Calculated properties

| Crystal | System | Theory | Remark | O K-edge absorption cross section at the 1st of 4 peaks [Mb] | O K-edge absorption cross section at the 2nd of 4 peaks [Mb] | O K-edge NEXAFS cross section at the 3rd of 4 maxima [Mb] | Oxygen K-edge X-ray absorption cross section at peak 4 of 4 [Mb] |
|---|---|---|---|---|---|---|---|
| amorphous InGaZnO4 | O atom (neighbours Ga at 2.03 Å (which has 6 O), In at 2.12 Å (5 O), In at 2.18 Å (6 O), In at 2.50 Å (6 O)), defect-free, quenched sample 4, 1 eV broadening, energy scale calibrated to ZnO's measured peak | r²SCAN with half a core hole | not checked against measurements; a learned potential made the glass | 0.96 | 0.97 | 0.92 | 0.36 |